Simulation summary

When CH$_{2}$CHCH(CH$_{2}$)O(ads) → CH$_{2}$CHCHCH$_{2}$(ads) + O(ads) on the Ir(100) surface is calculated with rev-vdW-DF2, the C-O distance in the transition state (breaking bond) is 2.11 Å, the magnitude of the transition state's imaginary frequency (rigid slab) is 311 cm-1, the net Bader charge on the adsorbate in the transition state is -0.71 e and the zero-point correction to the forward barrier is -0.09 eV.